| formula | symmetry | case | method | remark | result |
|---|---|---|---|---|---|
| SnSb<sub>3</sub> | R-3m, #166 | Si<sub>Sb</sub> defect, 1/24 substitution | DFT-HSE06 | - | density of states within about 0.4 eV of the Fermi energy 0.273 states/eV per atom |
| YbNi2P2 | Fmmm | - | DFT-PBEsol | doubtful: it relaxed to a cell whose proportions differ from the given one's by over 8% | density of states within about 0.4 eV of the Fermi energy 1.804 states/eV per atom; G<sub>VRH</sub> 84.71 GPa; Hill-averaged Young's modulus 214.1 GPa; single-crystal elastic constant C11 267.3 GPa; single-crystal elastic constant C12 57.40 GPa; single-crystal elastic constant C13 112.8 GPa |
| PuZn<sub>2</sub> | Fd-3m, #227 | - | DFT-PBEsol | - | density of states within about 0.4 eV of the Fermi energy 1.800 states/eV per atom; spin polarization near the Fermi level 67.11 %; largest single-site spin moment (m<sub>max</sub>) 4.985 μB |
| YHfPt<sub>6</sub> | P4/mmm, #123 | - | DFT-r2SCAN | - | density of states within about 0.4 eV of the Fermi energy 0.490 states/eV per atom |
| Hf2RhAu3 | P4mm | Sc substituting for Hf (next to 6 Au and 4 Rh), 1 in 8 | DFT-r2SCAN | - | density of states within about 0.4 eV of the Fermi energy 0.406 states/eV per atom |
| TiCoPtAl | I-4m2, #119 | - | OFR2 | doubtful: the average over energy may be far from the value at the Fermi level itself, and can even change the other way | density of states within about 0.4 eV of the Fermi energy 0.578 states/eV per atom |
| TaWCr<sub>2</sub> | P4/mmm, #123 | neutral V<sub>Cr</sub> defect, calculated in a cell of 32 atoms | vdW-DF3-opt2 | - | density of states within about 0.4 eV of the Fermi energy 0.734 states/eV per atom |
| WPt<sub>3</sub>CuAg | I4/mmm, #139 | - | DFT-r2SCAN | - | density of states within about 0.4 eV of the Fermi energy 0.595 states/eV per atom; WPt<sub>3</sub>Cu<sub>2</sub>–WPt<sub>3</sub>Ag<sub>2</sub> mixing energy (P4/mmm endmembers as reference) 34.78 meV per atom |